HfTi2 (C2/m), +2.4% uniaxial strain along [001], other dimensions held by r2SCAN → DOS near E<sub>F</sub> (about ±0.2 eV) 0.941 states/eV per atom, ΔE vs. the undeformed cell 5.860 meV atom⁻¹, applied uniaxial stress (σ > 0 for tension) 4.111 GPa
ZrVC<sub>2</sub> (R-3m, rhombohedral) by PBE → DOS near E<sub>F</sub> (about ±0.2 eV) 0.457 states/eV per atom, Fermi velocity averaged over the Fermi surface 3.930 10⁵ m/s
PbGe<sub>9</sub> (Imm2, orthorhombic) by PBEsol+SOC → DOS near E<sub>F</sub> (about ±0.2 eV) 0.082 states/eV per atom
MoCo<sub>2</sub> (Fd-3m, cubic), under biaxial strain of -1.2% in the (001) plane by rev-vdW-DF2 → DOS near E<sub>F</sub> (about ±0.2 eV) 1.724 states/eV per atom, spin polarization near E<sub>F</sub> -13.01 %, largest atomic spin magnetic moment 0.425 μB